DFT results

| compound | system | functional | remark | result |
|---|---|---|---|---|
| amorphous Al2O3 film on amorphous In3GaZn2O8 | Ga atom (bonded to 4 O at 1.85 to 1.92 Å; 4.8 Å from the defect's centre; 1.2 Å into the amorphous In3GaZn2O8 from the interface) at an O vacancy with added H (charge +3; 1.2 Å into the amorphous In3GaZn2O8 from the interface) in a stack | PBEsol ΔSCF on HSE06 geometries | atoms' shifts narrowly missed their lab check; one small model of the interface; includes a wider rearrangement of the stack; atoms move off their sites; the passivant doesn't stay bonded at the defect | core-level Ga 2p binding-energy shift (relative to the mean line inside the amorphous In3GaZn2O8 without the defect) 0.55 eV; initial-state part of the Ga 2p shift (relative to the mean line inside the amorphous In3GaZn2O8 without the defect) 0.58 eV; final-state (screening) part of the Ga 2p shift (relative to the mean line inside the amorphous In3GaZn2O8 without the defect) -0.03 eV |
| amorphous In-Ga-Zn oxide (In:Ga:Zn = 1:2:1) | Ga atom (neighbours O at 1.83, 1.84, 1.87 and 1.92 Å; nearest metal In at 3.09 Å; 3.19 Å from the defect) at an O vacancy (charge +2; the missing O was bonded to 1 In, 2 Ga and 1 Zn; nearest metals In at 2.2 Å, Ga at 2.3 Å, Ga at 2.3 Å, Zn at 2.4 Å and Ga at 3.2 Å) | LAK ΔSCF on r2SCAN geometries | not checked against measurements; a learned potential made the glass; includes a lasting rearrangement of the glass; without the cell's charged background, about 0.2 eV higher per unit of positive charge | core-level Ga 2p binding-energy shift (relative to its element's mean in the defect-free film) 0.62 eV |
| a-GaZnO (Ga:Zn = 5:1) | Ga atom (neighbours O at 1.83, 1.88, 1.89 and 1.91 Å; nearest metal Ga at 3.00 Å; 2.52 Å from the defect) at an O vacancy (charge +2; the missing O was bonded to 3 Ga; nearest metals Ga at 2.2 Å, Ga at 2.5 Å, Ga at 2.6 Å, Ga at 3.1 Å and Zn at 3.1 Å) | LAK ΔSCF on r2SCAN geometries | not checked against measurements; a learned potential made the glass; without the cell's charged background, about 0.2 eV higher per unit of positive charge | core-level Ga 2p binding-energy shift (relative to its element's mean in the defect-free film) 0.64 eV |
| amorphous Ga-Zn oxide (Ga:Zn = 1:1) | Ga atom (with a share of the trapped electrons; neighbours O at 1.87, 1.90 and 1.93 Å; nearest metal Zn at 2.43 Å; 4.28 Å from the defect) at an O vacancy holding one H (charge -1; as H on metal; the missing O was bonded to 1 Ga and 3 Zn; nearest metals Zn at 1.7 Å, Zn at 1.9 Å, Ga at 2.2 Å, Zn at 2.6 Å and Ga at 3.2 Å) | r2SCAN ΔSCF | not checked against measurements; a learned potential made the glass; metals trap two of the electrons; without the cell's charged background, about 0.2 eV higher per unit of positive charge | core-level Ga 2p binding-energy shift (relative to its element's mean in the defect-free film) -0.93 eV |
| amorphous Ga-Zn oxide (Ga:Zn = 1:2) | Ga atom (with a share of the trapped electrons; neighbours O at 1.91 and 1.93 Å; nearest metal Zn at 2.57 Å; 2.3 Å from the defect) at an O vacancy holding one H (charge -1; as H on metal; the missing O was bonded to 1 Ga and 3 Zn; nearest metals Zn at 1.8 Å, Zn at 1.9 Å, Ga at 2.3 Å, Zn at 2.4 Å and Zn at 3.3 Å) | HSE06 ΔSCF on r2SCAN geometries | not checked against measurements; a learned potential made the glass; metals trap two of the electrons, and in HSE06 such forms are almost never as stable as charge +1; includes a lasting rearrangement of the glass; without the cell's charged background, about 0.2 eV higher per unit of positive charge | core-level Ga 2p binding-energy shift (relative to its element's mean in the defect-free film) 0.09 eV |
| wurtzite AlN | complex formed by Ga substituting for Al and Ge substituting for Al (Ga_Al–Ge_Al), charge -1, atom: Ga with 4 N at 1.94 to 1.96 Å, part of the defect | PBEsol ΔSCF on r2SCAN geometries | such values missed their lab check, which had only other elements | core-level Ga 2p binding-energy shift (relative to Ga on Al's site at charge 0) -0.35 eV |
| a-GaZnO (Ga:Zn = 1:5) | metal with a share of the trapped electrons at an O vacancy (charge 0) | r2SCAN ΔSCF | not checked against measurements; a learned potential made the glass | core-level Ga 2p binding-energy shift (relative to its element's mean in the defect-free film, mean over 17 sites where that is Ga) -0.32 eV; core-level Ga 2p binding-energy shift (relative to its element's mean in the defect-free film, lowest of 17 sites where that is Ga) -0.81 eV; core-level Ga 2p binding-energy shift (relative to its element's mean in the defect-free film, highest of 17 sites where that is Ga) 0.06 eV; scatter (1σ) of the core-level Ga 2p binding-energy shift (over 17 sites where that is Ga) 0.27 eV |
| low-density amorphous InGaZnO4 (4.75 g/cm³) | nearest metal to an H on metal at an O vacancy holding one H (charge +1) | LAK ΔSCF on r2SCAN geometries | not checked against measurements; a learned potential made the glass; without the cell's charged background, about 0.2 eV higher per unit of positive charge; some sites include a lasting rearrangement of the glass | core-level Ga 2p binding-energy shift (relative to its element's mean in the defect-free film, mean over 13 sites where that is Ga) 0.34 eV; core-level Ga 2p binding-energy shift (relative to its element's mean in the defect-free film, lowest of 13 sites where that is Ga) -0.09 eV; core-level Ga 2p binding-energy shift (relative to its element's mean in the defect-free film, highest of 13 sites where that is Ga) 0.94 eV |